Compound; Space group; Theory; N(E) within ~0.4 eV of EF [states/eV per atom]
Ta-W compound Ta5W3; Im-3m; r2SCAN meta-GGA; 0.893